Calculated properties

Ni6Zn2C (Fm-3m) was studied in OFR2, where its electronic DOS in a window of about ±0.4 eV centered on the Fermi energy equals 0.501 states/eV per atom. Sc3NiZn2 (P4/mmm) was studied in GGA-PBEsol, where its formation energy equals -0.42 eV atom⁻¹. Within evGW0@r2SCAN, the point defect Sn(P) in Na3InP2O8 (No. 12) (1/8 substitution) is found to have a calculated energy separation between the highest filled and lowest empty states of 3.604 eV. Within r2SCAN+D3(BJ), the (10-10) surface of ZrPdSn (P63/mmc) (12.1 Å film) is found to have an electronic DOS in a window of about ±0.2 eV centered on the Fermi energy of 0.699 states/eV per atom. A (101) slab of Sc4ZrNi5 intermetallic (No. 123) (9.2 Å thick layer) was studied in r²SCAN, where its electronic DOS in a window of about ±0.2 eV centered on the Fermi energy equals 0.765 states/eV per atom. Within LDA, PbSnO3 (lead tin oxide) (No. 161) is found to have a formation energy of -1.72 eV atom⁻¹. A 2D sheet of Bi2In2Sb2Te9 was studied in HSE, where its electron affinity (EA) equals 4.66 eV. Within PET-OMat-S (machine-learned potential), a (100) slab of MnPdP (manganese palladium phosphide) (No. 129) (9.1 Å thick layer) is found to have an E_surf of 1.33 J/m2. Within GGA-PBEsol, a thin (001)-oriented layer of CaIn2Ir4Ge4 (calcium indium iridium germanide) (around 13 Å in thickness, indices relative to the ordered structure's axes, outermost Ge exchanged for Si) is found to have a WF of 4.92 eV. Within GGA-PBEsol, the (11-20) surface of Ir3Pt (R-3m) (8.2 Å film) is found to have a WF of 5.17 eV. Within optB88-vdW, a (110) slab of Al4CO4 (No. 36) (9.6 Å thick layer) is found to have an electron affinity (EA) of 4.15 eV. Li4Si2Se3S3 (No. 1) was studied in HSE (remark: doubtful), where its average electron effective mass equals 0.51 m_0. Fe12CoGe3 (iron cobalt germanide) (No. 221) was studied in WC, where its electronic DOS in a window of about ±0.4 eV centered on the Fermi energy equals 1.065 states/eV per atom, its spin polarisation in the vicinity of the Fermi level equals -9.05 % and its maximum spin magnetic moment on a single atom equals 2.378 Bohr magnetons. Within rVV10, the point defect Zr(W) (site 2 of 2) in W2TiMoSe8 (tungsten titanium molybdenum selenide) (No. 8) (1/4 substitution) (remark: doubtful: the cell may not be fully relaxed) is found to have an electronic DOS in a window of about ±0.4 eV centered on the Fermi energy of 0.615 states/eV per atom. The point defect V(Mn)[0] in Mn6CN2 (No. 162) (27 atoms/cell) was studied in r²SCAN, where its mean outward relaxation of the nearest neighbours around the defect equals 0.055 Å and its maximum change in position of a host atom equals 0.099 Å. Within r2SCAN+D4, the point defect Cu(Te)[0] in Rb2Cu2STe (No. 38) (36-atom supercell, referenced to the pure elements) (remark: doubtful: it includes the strain energy of another functional's geometry) is found to have an energy of formation of 4.37 eV.